First-principles data

According to SCAN, BaPbSi2O6 [Amm2, #38] (remark: doubtful) has a hole mass (harmonic mean over directions) of 1.061 m_e.